Calculated properties

Q: What does PBEsol + dilute-defect thermodynamics with r2SCAN vibrations give for the point defect Ta_Al in tetragonal tantalum trialuminide (space group #139) (D022, mult. 4, site sym. -4m2) (remark: not checked against measurements)?
A: The lg cd at thermal equilibrium, 400 °C, stoichiometric material, cd per lattice site is -12.1, the lg cd at thermal equilibrium, 400 °C, +0.2 at.% Al off stoichiometry, cd per lattice site is -20.9 and the lg cd at thermal equilibrium, 400 °C, +0.2 at.% Ta off stoichiometry, cd per lattice site is -5.5.

Task: estimate the r2SCAN + dilute-defect thermodynamics with r2SCAN vibrations result for Nb_Al–Al_i complex in tetragonal niobium trialuminide (space group #139) (most stable configuration found, D0_22 phase) (remark: not checked against measurements).
Answer: lg cd at thermal equilibrium, 400 °C, stoichiometric material, cd per lattice site -43.7, lg cd at thermal equilibrium, 400 °C, +0.2 at.% Al off stoichiometry, cd per lattice site -54.5 and lg cd at thermal equilibrium, 400 °C, +0.2 at.% Nb off stoichiometry, cd per lattice site -35.6

Task: estimate the r2SCAN + dilute-defect thermodynamics with r2SCAN vibrations result for the point defect Si_Mo in tetragonal pentamolybdenum trisilicide (space group #140) (site symmetry -42m, multiplicity 4) (remark: not checked against measurements).
Answer: lg cd at thermal equilibrium, 400 °C, stoichiometric material, cd per lattice site -10.0, lg cd at thermal equilibrium, 400 °C, +0.2 at.% Mo off stoichiometry, cd per lattice site -16.2 and lg cd at thermal equilibrium, 400 °C, +0.2 at.% Si off stoichiometry, cd per lattice site -2.7

Q: What does PBEsol + dilute-defect thermodynamics with r2SCAN vibrations give for Si on Lu's site in LuSi (space group Cmcm) (remark: not checked against measurements)?
A: The lg cd at thermal equilibrium, 400 °C, stoichiometric material, cd per lattice site is -17.3, the lg cd at thermal equilibrium, 400 °C, +0.2 at.% Lu off stoichiometry, cd per lattice site is -45.0 and the lg cd at thermal equilibrium, 400 °C, +0.2 at.% Si off stoichiometry, cd per lattice site is -2.7.

Task: estimate the r2SCAN + dilute-defect thermodynamics with r2SCAN vibrations result for the point defect V_Au in monoclinic AuAl (space group #11) (2-fold Wyckoff position on a mirror plane (site symmetry m), lowest form of this kind found, cell angle β of 92°) (remark: this method missed its lab check on diffusion in compounds).
Answer: lg cd at thermal equilibrium, 400 °C, stoichiometric material, cd per lattice site -6.0, lg cd at thermal equilibrium, 400 °C, +0.2 at.% Al off stoichiometry, cd per lattice site -4.2 and lg cd at thermal equilibrium, 400 °C, +0.2 at.% Au off stoichiometry, cd per lattice site -8.4

Task: estimate the r2SCAN + dilute-defect thermodynamics with r2SCAN vibrations result for the point defect V_Ni in orthorhombic Ni5Al3 (space group #65) (mult. 4, site sym. 2mm, cell with a < b) (remark: this method missed its lab check on diffusion in compounds).
Answer: lg cd at thermal equilibrium, 400 °C, stoichiometric material, cd per lattice site -8.2, lg cd at thermal equilibrium, 400 °C, +0.2 at.% Al off stoichiometry, cd per lattice site -7.7 and lg cd at thermal equilibrium, 400 °C, +0.2 at.% Ni off stoichiometry, cd per lattice site -8.6

Q: What does RPBE + dilute-defect thermodynamics with r2SCAN vibrations give for the point defect Rh_Si in cubic rhodium silicide (space group #198) (remark: not checked against measurements)?
A: The lg cd at thermal equilibrium, 400 °C, stoichiometric material, cd per lattice site is -12.9, the lg cd at thermal equilibrium, 400 °C, +0.2 at.% Rh off stoichiometry, cd per lattice site is -3.8 and the lg cd at thermal equilibrium, 400 °C, +0.2 at.% Si off stoichiometry, cd per lattice site is -22.1.

Q: What does r2SCAN + dilute-defect thermodynamics with r2SCAN vibrations give for Hf on Al's site in HfAl (space group Cmcm) (remark: not checked against measurements)?
A: The lg cd at thermal equilibrium, 400 °C, stoichiometric material, cd per lattice site is -9.6, the lg cd at thermal equilibrium, 400 °C, +0.2 at.% Al off stoichiometry, cd per lattice site is -16.5 and the lg cd at thermal equilibrium, 400 °C, +0.2 at.% Hf off stoichiometry, cd per lattice site is -2.7.

Q: What does PBEsol + dilute-defect thermodynamics with r2SCAN vibrations give for the point defect Ti_Si in orthorhombic titanium monosilicide (space group #62) (remark: not checked against measurements)?
A: The lg cd at thermal equilibrium, 400 °C, stoichiometric material, cd per lattice site is -23.3, the lg cd at thermal equilibrium, 400 °C, +0.2 at.% Si off stoichiometry, cd per lattice site is -43.3 and the lg cd at thermal equilibrium, 400 °C, +0.2 at.% Ti off stoichiometry, cd per lattice site is -2.7.

Q: What does PBEsol + dilute-defect thermodynamics with r2SCAN vibrations give for the point defect Ti_Al in orthorhombic Al2Ti (space group #65) (Wyckoff multiplicity 4, site symmetry m2m, a < b) (remark: not checked against measurements)?
A: The lg cd at thermal equilibrium, 400 °C, stoichiometric material, cd per lattice site is -9.4, the lg cd at thermal equilibrium, 400 °C, +0.2 at.% Al off stoichiometry, cd per lattice site is -14.9 and the lg cd at thermal equilibrium, 400 °C, +0.2 at.% Ti off stoichiometry, cd per lattice site is -4.0.

Q: What does r2SCAN + dilute-defect thermodynamics with r2SCAN vibrations give for Si_Co–Co_i complex in cubic cobalt disilicide (space group #225) (most stable of the geometries considered) (remark: not checked against measurements; the vibrations may not be converged with the k-points)?
A: The lg cd at thermal equilibrium, 400 °C, stoichiometric material, cd per lattice site is -12.4, the lg cd at thermal equilibrium, 400 °C, +0.2 at.% Co off stoichiometry, cd per lattice site is -14.4 and the lg cd at thermal equilibrium, 400 °C, +0.2 at.% Si off stoichiometry, cd per lattice site is -11.1.

Q: What does r2SCAN + dilute-defect thermodynamics with r2SCAN vibrations give for Y_Al–Al_i complex in cubic Al2Y (space group #227) (most stable of the geometries considered) (remark: not checked against measurements)?
A: The lg cd at thermal equilibrium, 400 °C, stoichiometric material, cd per lattice site is -33.4, the lg cd at thermal equilibrium, 400 °C, +0.2 at.% Al off stoichiometry, cd per lattice site is -39.9 and the lg cd at thermal equilibrium, 400 °C, +0.2 at.% Y off stoichiometry, cd per lattice site is -26.3.

Task: estimate the PBEsol + dilute-defect thermodynamics with r2SCAN vibrations result for Cu on Al's site in CuAl2 (space group I4/mcm) (remark: not checked against measurements).
Answer: lg cd at thermal equilibrium, 400 °C, stoichiometric material, cd per lattice site -4.7, lg cd at thermal equilibrium, 400 °C, +0.2 at.% Al off stoichiometry, cd per lattice site -6.8 and lg cd at thermal equilibrium, 400 °C, +0.2 at.% Cu off stoichiometry, cd per lattice site -2.7

Task: estimate the r2SCAN + dilute-defect thermodynamics with r2SCAN vibrations result for the point defect V_Al in cubic platinum dialuminide (space group #225) (remark: this method missed its lab check on diffusion in compounds).
Answer: lg cd at thermal equilibrium, 400 °C, stoichiometric material, cd per lattice site -15.1, lg cd at thermal equilibrium, 400 °C, +0.2 at.% Al off stoichiometry, cd per lattice site -17.3 and lg cd at thermal equilibrium, 400 °C, +0.2 at.% Pt off stoichiometry, cd per lattice site -14.0

Task: estimate the RPBE + dilute-defect thermodynamics with r2SCAN vibrations result for interstitial Si in Ni3Si (space group Pm-3m) (Si-Ni dumbbell on Ni's site, oriented about ⟨100⟩) (remark: not checked against measurements; uses lower magnetic states in which it wasn't relaxed).
Answer: lg cd at thermal equilibrium, 400 °C, stoichiometric material, cd per lattice site -24.0, lg cd at thermal equilibrium, 400 °C, +0.2 at.% Ni off stoichiometry, cd per lattice site -27.5 and lg cd at thermal equilibrium, 400 °C, +0.2 at.% Si off stoichiometry, cd per lattice site -20.6

Q: What does r2SCAN + dilute-defect thermodynamics with r2SCAN vibrations give for the point defect Si_i in orthorhombic Ru2Si (space group #62) (Si-Ru dumbbell on the Ru site, approximately along ⟨001⟩) (remark: not checked against measurements)?
A: The lg cd at thermal equilibrium, 400 °C, stoichiometric material, cd per lattice site is -20.4, the lg cd at thermal equilibrium, 400 °C, +0.2 at.% Ru off stoichiometry, cd per lattice site is -23.6 and the lg cd at thermal equilibrium, 400 °C, +0.2 at.% Si off stoichiometry, cd per lattice site is -17.2.

Task: estimate the r2SCAN + dilute-defect thermodynamics with r2SCAN vibrations result for the point defect Si_W in tetragonal pentatungsten trisilicide (space group #140) (site symmetry m.., multiplicity 16) (remark: not checked against measurements).
Answer: lg cd at thermal equilibrium, 400 °C, stoichiometric material, cd per lattice site -15.4, lg cd at thermal equilibrium, 400 °C, +0.2 at.% Si off stoichiometry, cd per lattice site -9.3 and lg cd at thermal equilibrium, 400 °C, +0.2 at.% W off stoichiometry, cd per lattice site -17.7

Q: What does RPBE + dilute-defect thermodynamics with r2SCAN vibrations give for the point defect Zr_Al in cubic zirconium trialuminide (space group #221) (remark: not checked against measurements)?
A: The lg cd at thermal equilibrium, 400 °C, stoichiometric material, cd per lattice site is -5.3, the lg cd at thermal equilibrium, 400 °C, +0.2 at.% Al off stoichiometry, cd per lattice site is -8.2 and the lg cd at thermal equilibrium, 400 °C, +0.2 at.% Zr off stoichiometry, cd per lattice site is -2.7.

Q: What does PBEsol + dilute-defect thermodynamics with r2SCAN vibrations give for interstitial Al in Al5Mo (space group R-3c) (Al-Al dumbbell on Al's site, lowest such form found) (remark: not checked against measurements)?
A: The lg cd at thermal equilibrium, 400 °C, stoichiometric material, cd per lattice site is -30.4, the lg cd at thermal equilibrium, 400 °C, +0.2 at.% Al off stoichiometry, cd per lattice site is -29.7 and the lg cd at thermal equilibrium, 400 °C, +0.2 at.% Mo off stoichiometry, cd per lattice site is -32.4.

Task: estimate the PBEsol + dilute-defect thermodynamics with r2SCAN vibrations result for the point defect Zr_i in orthorhombic zirconium disilicide (space group #63) (in an interstitial hole (non-split), lowest formation energy among the sites found) (remark: not checked against measurements).
Answer: lg cd at thermal equilibrium, 400 °C, stoichiometric material, cd per lattice site -42.5, lg cd at thermal equilibrium, 400 °C, +0.2 at.% Si off stoichiometry, cd per lattice site -48.9 and lg cd at thermal equilibrium, 400 °C, +0.2 at.% Zr off stoichiometry, cd per lattice site -28.6

Q: What does PBEsol + dilute-defect thermodynamics with r2SCAN vibrations give for Ni on Al's site in Al3Ni (space group Pnma) (site of multiplicity 4 and symmetry .m.) (remark: not checked against measurements)?
A: The lg cd at thermal equilibrium, 400 °C, stoichiometric material, cd per lattice site is -10.6, the lg cd at thermal equilibrium, 400 °C, +0.2 at.% Al off stoichiometry, cd per lattice site is -16.8 and the lg cd at thermal equilibrium, 400 °C, +0.2 at.% Ni off stoichiometry, cd per lattice site is -6.0.

Task: estimate the r2SCAN + dilute-defect thermodynamics with r2SCAN vibrations result for Os vacancy in OsAl (space group Pm-3m) (remark: this method missed its lab check on diffusion in compounds; uses lower magnetic states in which it wasn't relaxed).
Answer: lg cd at thermal equilibrium, 400 °C, stoichiometric material, cd per lattice site -10.5, lg cd at thermal equilibrium, 400 °C, +0.2 at.% Al off stoichiometry, cd per lattice site -8.6 and lg cd at thermal equilibrium, 400 °C, +0.2 at.% Os off stoichiometry, cd per lattice site -12.3

Task: estimate the r2SCAN + dilute-defect thermodynamics with r2SCAN vibrations result for the point defect Ni_i in cubic nickel monoaluminide (space group #221) ((Ni-Ni)_Ni dumbbell interstitial, ~⟨101⟩ orientation) (remark: not checked against measurements).
Answer: lg cd at thermal equilibrium, 400 °C, stoichiometric material, cd per lattice site -26.7, lg cd at thermal equilibrium, 400 °C, +0.2 at.% Al off stoichiometry, cd per lattice site -29.8 and lg cd at thermal equilibrium, 400 °C, +0.2 at.% Ni off stoichiometry, cd per lattice site -25.2

Task: estimate the r2SCAN + dilute-defect thermodynamics with r2SCAN vibrations result for the point defect Si_i in orthorhombic hafnium monosilicide (space group #62) (in an interstitial hole (non-split), lowest formation energy among the sites found) (remark: not checked against measurements).
Answer: lg cd at thermal equilibrium, 400 °C, stoichiometric material, cd per lattice site -33.9, lg cd at thermal equilibrium, 400 °C, +0.2 at.% Hf off stoichiometry, cd per lattice site -47.9 and lg cd at thermal equilibrium, 400 °C, +0.2 at.% Si off stoichiometry, cd per lattice site -23.3